When KTcCl6 in R-3m, #166 ([1-100]–[11-20] shear strain: +1.12%) is calculated with PET-MAD-S 1.6 (machine-learned potential), the E_strain is 0.065 meV per atom and the σ_shear is 0.053 GPa.
We ran MACE-MPA-0 (machine-learned potential) on Sc3Mn2IrSnGe2 in Amm2, #38 (under uniaxial strain of +4.5% in the [010] direction, other dimensions fixed) and found that its E_strain is 10.89 meV per atom and its σ_uniaxial (tensile > 0) is 4.321 GPa.
We ran r2SCAN+D4 on Sb2Se2Te in R3m, #160 ([11-20]–[1-100] shear strain: +1.5%) and found that its E_strain is 0.636 meV per atom and its σ_shear is 0.466 GPa.
When RuRh8 in I4/mmm, #139 (+1% (001) biaxial strain) is calculated with PET-OMAD-S (machine-learned potential), the E_strain is 4.250 meV per atom and the average in-plane normal stress (+ tensile, − compressive) is 5.049 GPa.
We ran SOGGA on Mg3Pd4Ga2 in P-3m1, #164 (-2.4% (0001) biaxial strain) (remark: doubtful) and found that its E_strain is 14.94 meV per atom.
We ran DFT-PBEsol on Cd2Hg3S2Se3 in Cm (-2.4% biaxial strain in the (100) plane) and found that its E_strain is 7.251 meV per atom and its average in-plane normal stress (+ tensile, − compressive) is -1.705 GPa.
When B6As5Sb in Pm, #6 (-3% (100) biaxial strain) is calculated with PET-OMat-S (machine-learned potential), the E_strain is 26.22 meV per atom and the average in-plane normal stress (+ tensile, − compressive) is -9.968 GPa.
We ran DFT-r2SCAN on Cu4AgAl5 in P4/mmm, #123 (+2.4% axial strain in the [110] direction) (remark: doubtful: the cells may differ in a second way, such as a distortion that only some of them made, so their differences needn't come from the stated change) and found that its E_strain is -1.169 meV per atom and its σ_uniaxial (tensile > 0) is 0.371 GPa.